When InGaAl4As6 (indium gallium aluminum arsenide) in Pm is calculated with HSE06 hybrid DFT, the calculated widest gap near the Fermi level is 1.844 eV and the calculated gap between filled and empty levels is 1.844 eV.

We ran GFN1-xTB (tight binding) on GeSi6C in R3m and found that its density of states within about 0.4 eV of the Fermi level is 0.112 states/eV per atom.

Experimentally, Mg2Cu (Fddd) has a formation enthalpy of -6.95 kcal/mol (298 K). We ran PET-OMat-S (machine-learned potential) on Mg2Cu in Fddd and found that its formation energy is -0.11 eV/atom.

We ran r²SCAN0 on Mg2ZrTiN4 (magnesium zirconium titanium nitride) in P2/m and found that its calculated widest gap near the Fermi level is 2.511 eV and its calculated gap between filled and empty levels is 2.511 eV.